| crystal | space group | method | result |
|---|---|---|---|
| La7MnBr12 | P-1 | HSE06 | calculated bandgap 0.00 eV |
| Tl4CeBi3S8 | R-3m | r2SCAN+rVV10 | convex hull distance ΔE_hull 0.0 meV/atom; E_coh per atom 3.67 eV/atom; crystal density 7.05 g/cm^3; E_form (SOC) -0.698 eV/atom |
| NbPd5As | P4/mmm | r2SCAN | ħω_p 2.68 eV; rms electron group velocity at E_F 2.59 ×10⁵ m/s; λ × ρ_0 19.4 ×10⁻¹⁶ Ω m²; minimum plasma frequency 2.09 eV; maximum plasma frequency 2.93 eV; product of bulk resistivity and mean free path (ρ_0λ) along the optimal axis 15.7 ×10⁻¹⁶ Ω m² |
| Ba2ZnRuO6 | Fm-3m | r2SCAN | small-sphere absorption in water over the 400–700 nm range 14 μm²/μm³; small-sphere absorption in water over the 700–1350 nm range 1.2 μm²/μm³ |
| AgCuSbTe3 | P21/m | r2SCAN+rVV10 | number of 5p electrons per antimony atom in filled states 2.9; number of 5s electrons per tellurium atom in filled states 1.9; tellurium 5s band centre (filled states only, Fermi level at zero) -11.30 eV; number of 5p electrons per tellurium atom in filled states 4.4; tellurium 5p band centre (filled states only, Fermi level at zero) -2.87 eV |
| ZrRu3Ga2 | P-3m1 | r2SCAN | C11 345 GPa; C12 146 GPa; C13 140 GPa; C33 373 GPa; C44 81.4 GPa; C14 5.4 GPa |
| K2NaMnO4 | Fddd | r2SCAN+U | maximum integrated spin magnetization within an atomic sphere 1.54 μ_B; avg. spin splitting (VBM − 1 eV to VBM) 0.018 eV; average spin splitting in the lowest 1 eV of unoccupied states 0.017 eV; energy of the lowest competing magnetic order relative to the lowest altermagnetic order 0.1 meV per magnetic atom |
| CaAl11 | I41/amd | r2SCAN | C11 105 GPa; C12 69.2 GPa; C13 55.2 GPa; C33 106 GPa; C44 23.0 GPa; C66 23.2 GPa |